Calculated properties

According to r2SCAN+rVV10, the etch step (*Si)2(*SiH)GeF + HF(g) + H2O(g) → (*Si)2GeF2 + *SiH2 + H2O(g) (HF breaking the Ge-Si dimer bond, with H2O as the proton's relay; Ge in place of the reacting Si atom) on silicon (100)-(2×1) with a single hydrogen on each dimer atom (1.18 nm² slab cell) (remark: not checked against measurements) has an initial-state coadsorption energy E_coads for both molecules (negative values indicate binding) of -0.97 eV, an energy change of reaction, separated reactants to products after desorption of -0.73 eV, a ΔE_rxn (separated reactants → adsorbed products, before desorption) of -1.06 eV and a desorption energy (E_des) of the gas-phase product of 0.33 eV. At the r2SCAN+rVV10 level, the reaction O-Hf(NEt2)3* + H2O + H2O → O-Hf(NEt2)2(OH)* + HNEt2 + H2O (co-reactant's ligand exchange; following O-H* + Hf(NEt2)4 → O-Hf(NEt2)3* + HNEt2; the grafted Hf is bonded to one O and one OH of the surface) on α-cristobalite SiO₂(101) surface with a single-silanol density of 4.9 nm⁻² (in-plane supercell area 1.63 nm²) (remark: not checked against measurements) shows a coadsorption energy Eco-ads of both molecules before they react, negative if bound of -1.16 eV and a reaction energy from separated reactants to separated products, best site found of -0.59 eV.